According to r2SCAN shifted to the HSE06 gap, DyBi2O4Cl [P4/mmm] has a long-wavelength refractive index of 2.22, an optical permittivity ε_opt of 4.92, a RI at 589 nm of 2.30, a Δn(λ → ∞) of 0.084, a birefringence Δn at 589 nm of 0.077 and a lowest photon energy with direct absorption coefficient α_dir ≥ 1 μm⁻¹ of 2.91 eV.